Simulation summary

We ran DFT (r2SCAN) on F|Ge3|Br at −0.7% strain with 8×10¹² holes per cm² and found that its Stark shift of the gap is -37 meV.